{"compound": "α-cristobalite SiO2(101) terminated by 4.9 non-geminal single silanol groups per nm²", "system": "reaction O-InMe2* + O3 → O-InMe(OOOMe)* (oxidant's insertion; following O-H* + InMe3 → O-InMe2* + CH4; the grafted In is bonded to one O and one OH of the surface), A = 1.63 nm² per surface cell", "method": "r2SCAN+rVV10", "length of the new In-O bond in the product [Å]": 2.13, "length of the new C-O bond in the product [Å]": 1.44}
{"compound": "hydroxylated rutile SnO2(110) with 4.7 terminal OH and 4.7 μ-OH per nm²", "system": "reaction O-InMe2* + H2O → O-InMe(OH)* + CH4 (co-reactant's ligand exchange; following O-H* + InMe3 → O-InMe2* + CH4; the grafted In is bonded to one O and one OH of the surface), A = 1.29 nm² per surface cell", "method": "r2SCAN+rVV10", "remark": "sensitive to the slab's thickness", "length of the new In-O bond in the product [Å]": 2.07, "length of the new H-O bond in the product [Å]": 1.00}